PBEsol ΔSCF on r2SCAN+rVV10 geometries predicts that a surface Ta atom (bonded to 5 N, and to O of the adsorbate; 0.6 Å below the adsorbate-free surface's top heavy atom; one of 2 alike) beside intact adsorbed CF3COOH on distorted, bare (100) slab of cubic TaN (surface coverage 0.65 nm⁻²) (remark: its lab check passed, but had no case like this; the thin slab distorts; the surface is metastable, as it has a lower form; the slab is probably too thin, so it may be 0.4 eV off) has a Ta 4f7/2 CLS relative to the substrate component of 0.04 eV.